Calculated properties

| Crystal | Space group | System | Functional | Remark | Result |
|---|---|---|---|---|---|
| scottyite (BaCu$_{2}$Si$_{2}$O$_{7}$) | - | (011) face, outermost layer O, subsurface O and Si, from the bulk band edges | HSE06 | - | ionization potential 7.54 eV |
| Cd$_{3}$ZnO$_{4}$ (110) | Pmn2$_{1}$ | outermost layer ZnO, subsurface CdO | r2SCAN | - | azimuthally averaged tensile surface stress -0.6 N/m |
| BaSr$_{2}$GaO$_{4}$F | I4/mcm | Ga-site vacancy (V$_\text{Ga}$), growth conditions most conducive to defect formation | r²SCAN with HSE06 band edges | - | defect formation energy at the valence band maximum (q = +3) 0.21 eV; defect formation energy at the valence band maximum (q = +2) 0.78 eV; defect formation energy at the valence band maximum (q = +1) 2.08 eV; defect formation energy at the valence band maximum (q = 0) 3.64 eV; defect formation energy at the valence band maximum (q = -1) 5.48 eV; defect formation energy at the valence band maximum (q = -2) 7.36 eV |
| HgZnS$_{2}$ (001) | P-4m2 | outermost layer half a plane of Hg, subsurface S, from the bulk band edges | HSE06 | - | ionization potential 5.93 eV |
| ZrIn (101) | P4/mmm | outermost layer ZrIn, subsurface ZrIn | r2SCAN | - | workfunction 4.16 eV |
| CaRh$_{0.5}$Ru$_{0.5}$O$_{3}$ | Pnma | disordered solid solution | r2SCAN | - | volume per atom 11.3 A^3/atom |
| 2H-tin disulfide | - | Sn self-interstitial (Sn$_\text{i}$) | r²SCAN+rVV10 with HSE06 band edges | further charges may be stable | emission FWHM at 300 K for electron capture in charge state +3 0.25 eV |
| La$_{2}$Al$_{2}$I (10-10) | P6$_{3}$/mmc | outermost layer half a plane of La, subsurface Al$_{2}$I | r²SCAN+rVV10 | - | La surface-atom displacement along the outward normal, referenced to the slab center -0.17 Å |
| Ba$_{2}$Pd$_{2}$Zn | R-3m | - | r²SCAN+rVV10 | - | Pd–Zn nearest-neighbor distance 2.62 Å; Ba–Pd nearest-neighbor distance 3.19 Å |
| CuAu-I ordered InGaAs$_{2}$ | - | H–H defect pair (H$_\text{i}$–H$_\text{i}$), modeled as an ordered alloy | HSE06 | - | pair binding energy (H$_\text{i}^{•}$ + H$_\text{i}^{•}$ + 2 e⁻ ⇌ (H$_\text{i}$-H$_\text{i}$)$^{×}$, positive = bound) 1.42 eV |
| C14H28Cu2O20 | P-1 | (010) surface, ending in HO (out of H2O) over H (out of H2O) and H | r²SCAN+rVV10 | - | magnetic moment within the atomic spheres of the uppermost Cu atoms 0.71 Bohr magnetons |
| MgIn$_{2}$Sn (100) | P4mm | outermost layer MgIn, subsurface InSn and, on the other side, outermost layer InSn, subsurface MgIn | r2SCAN | - | surface energy γ̄ (mean of top and bottom surfaces) 0.49 J/m²; mean surface stress (f$_{xx}$ + f$_{yy}$)/2 (tension positive) 0.5 N/m |
| δ′-strontium metasilicate | - | La replacing Sr (La$_\text{Sr}$), Wyck. 4e, frac. coords 0.26 0.59 0.34, defect's lowest-energy growth limit | r²SCAN with HSE06 band edges | further charges may be stable | defect formation energy at the valence band maximum (q = +1) -3.90 eV |
| 10H-zinc sulfide | P6$_{3}$mc | P replacing S (P$_\text{S}$), growth environment in which the defect forms most readily, lattice site 2b (1/3, 2/3, 0.88) | r²SCAN with HSE06 band edges | - | defect formation energy at the valence band maximum (q = +1) 0.99 eV; defect formation energy at the valence band maximum (q = 0) 1.19 eV; defect formation energy at the valence band maximum (q = -1) 2.33 eV |
| Sn0.952Pt0.048Se2 | P-3m1 | random alloy | r²SCAN+rVV10 | - | mixing enthalpy -4.1 meV per atom; regular solution parameter Ω -0.274 eV per shared site; net spin magnetization 0.00 Bohr magnetons per atom; density ρ 5.94 g cm⁻³; V/V$_{Vegard}$ − 1 0.3 % |
| Ca$_{2}$Ge$_{3}$O$_{8}$ | C2/m | O self-interstitial (O$_\text{i}$) | r²SCAN with HSE06 band edges | - | number of unpaired electrons in the +2 charge state 0.00; number of unpaired electrons in the +1 charge state 1; number of unpaired electrons in the 0 charge state 0.00; number of unpaired electrons in the -2 charge state 0.00 |